formula & space group & case & theory & remark & result \\
\hline
hexagonal ordered Si₀.₅Ge₀.₅ & P6₃mc & in the SiSn lattice & DFT (PBE) & - & mean nearest-neighbour (NN) spacing 2.622 angstrom; mean bond length between the Ge site and its 4 nearest neighbours 2.628 angstrom \\
trigonal RuCoNiSi₆ & P3m1 & applied [0001]–[1-100] shear of +6.75% & DFT (PBEsol) & - & mean nearest-neighbour (NN) spacing 2.308 angstrom; min. Co–1NN distance 2.266 angstrom; distance from Co to its farthest first-shell neighbor 2.368 angstrom \\
monoclinic SnSi₂O₆ & C2 & in the GeSi₂O₆ lattice & DFT (PBEsol) & - & mean nearest-neighbour (NN) spacing 1.655 angstrom; mean bond length between the Sn site and its 4 nearest neighbours 1.935 angstrom \\
monoclinic NbPtS₂Se₂ & C2/m & in the VPtS₂Se₂ lattice & rVV10 & - & mean nearest-neighbour (NN) spacing 2.506 angstrom; mean bond length between the Nb site and its 6 nearest neighbours 2.563 angstrom \\
monoclinic ordered SnSe₀.₇₅Te₀.₂₅ & Pm & in the Ge₄Se₃Te lattice & rev-vdW-DF2 & - & mean nearest-neighbour (NN) spacing 2.762 angstrom; mean bond length between the Sn site and its 3 nearest neighbours 2.807 angstrom \\
In4Sb3P & P-43m & +1.5% uniaxial strain along [110], other dimensions held & DFT (LDA) & - & mean nearest-neighbour (NN) spacing 2.667 angstrom; min. Sb–1NN distance 2.784 angstrom; distance from Sb to its farthest first-shell neighbor 2.796 angstrom \\
FePt & Imm2 & +3.6% shear strain between [100] and [010] & DFT (PBEsol) & - & mean nearest-neighbour (NN) spacing 2.615 angstrom; min. Pt–1NN distance 2.599 angstrom; distance from Pt to its farthest first-shell neighbor 2.772 angstrom \\
BaSrCa2Sn2 & Pmn21 & +5.4% shear strain between [001] and [100] & DFT (PBEsol) & - & mean nearest-neighbour (NN) spacing 3.265 angstrom; min. Sn–1NN distance 3.145 angstrom; distance from Sn to its farthest first-shell neighbor 3.880 angstrom \\
A15 V₃Ga & - & applied [110]–[001] shear of +1.12% & DFT (PBEsol) & - & mean nearest-neighbour (NN) spacing 2.431 angstrom; min. V–1NN distance 2.361 angstrom; distance from V to its farthest first-shell neighbor 2.923 angstrom \\
triclinic Bi₃SbSTe₅ & P1 & applied [010]–[100] shear of +0.75% & r2SCAN+D3(BJ) & - & mean nearest-neighbour (NN) spacing 2.934 angstrom; min. S–1NN distance 2.545 angstrom; distance from S to its farthest first-shell neighbor 2.862 angstrom \\
ScAlBN3 & P3m1 & on the lattice of GaAlBN3 & DFT (PBE) & - & mean nearest-neighbour (NN) spacing 1.721 angstrom; mean bond length between the Sc site and its 4 nearest neighbours 1.974 angstrom \\
monoclinic WSSe & Cm & +1.6% (100) biaxial strain, out-of-plane dimension fixed & PBE+D3(BJ) & - & mean nearest-neighbour (NN) spacing 2.460 angstrom; min. S–1NN distance 2.410 angstrom; distance from S to its farthest first-shell neighbor 2.431 angstrom \\
tetragonal LiBPbO₄ & I-4 & in the LiBGeO₄ lattice & DFT (r2SCAN) & - & mean nearest-neighbour (NN) spacing 1.580 angstrom; mean bond length between the Pb site and its 4 nearest neighbours 2.036 angstrom \\
Ge4Si & C2/m & +1.6% biaxial strain in the (100) plane, other dimensions held & DFT (PBE) & - & mean nearest-neighbour (NN) spacing 2.466 angstrom; min. Si–1NN distance 2.390 angstrom; distance from Si to its farthest first-shell neighbor 2.477 angstrom \\
rhombohedral ordered Ga₀.₂Al₀.₈As & R3m & in the GaAl₄P₅ lattice & DFT (PBEsol) & - & mean nearest-neighbour (NN) spacing 2.365 angstrom; mean bond length between the As site and its 4 nearest neighbours 2.366 angstrom \\
orthorhombic ordered Sn₀.₅Ge₀.₅S & Pmc2₁ & in the SnGeSe₂ lattice & rVV10 & - & mean nearest-neighbour (NN) spacing 2.544 angstrom; mean bond length between the S site and its 3 nearest neighbours 2.629 angstrom \\
MnZnO2 & P3m1 & +1.6% uniaxial strain along [1-100], other dimensions held & DFT (PBEsol) & not the ground state & mean nearest-neighbour (NN) spacing 2.015 angstrom; min. O–1NN distance 1.994 angstrom; distance from O to its farthest first-shell neighbor 2.058 angstrom \\
trigonal CrSeTe & P3m1 & applied [0001]–[11-20] shear of +0.75% & rev-vdW-DF2 & - & mean nearest-neighbour (NN) spacing 2.544 angstrom; min. Te–1NN distance 2.716 angstrom; distance from Te to its farthest first-shell neighbor 2.719 angstrom \\
hexagonal ScNbN₂I₂ & P-6m2 & -1.5% strain along [0001], no Poisson relaxation & PBE+D3(BJ) & - & mean nearest-neighbour (NN) spacing 2.272 angstrom; min. I–1NN distance 2.842 angstrom; distance from I to its farthest first-shell neighbor 2.842 angstrom \\
orthorhombic Ni₂CuSn & Amm2 & applied [010]–[001] shear of +3.38% & DFT (PBE) & - & mean nearest-neighbour (NN) spacing 2.568 angstrom; min. Sn–1NN distance 2.637 angstrom; distance from Sn to its farthest first-shell neighbor 2.751 angstrom \\
Ba2CoMoO6 & Fm-3m & +2% biaxial strain in the (001) plane, other dimensions held & DFT (r2SCAN) & doubtful: the cells may differ in a second way, such as a distortion that only some of them made, so their differences needn't come from the stated change & mean nearest-neighbour (NN) spacing 2.145 angstrom; min. Mo–1NN distance 1.940 angstrom; distance from Mo to its farthest first-shell neighbor 1.964 angstrom \\
PbSnSe2 & R-3m & on the lattice of PbSnS2 & DFT (PBE) & - & mean nearest-neighbour (NN) spacing 2.947 angstrom; mean bond length between the Se site and its 6 nearest neighbours 2.965 angstrom \\
Zr3O & R32 & +2.25% shear strain between [0001] and [1-100] & DFT (PBE) & - & mean nearest-neighbour (NN) spacing 2.268 angstrom; min. O–1NN distance 2.256 angstrom; distance from O to its farthest first-shell neighbor 2.300 angstrom \\
Li4CaMgSi2 & R3m & +2% biaxial strain in the (0001) plane, other dimensions held & DFT (PBEsol) & - & mean nearest-neighbour (NN) spacing 2.698 angstrom; min. Ca–1NN distance 2.858 angstrom; distance from Ca to its farthest first-shell neighbor 3.382 angstrom \\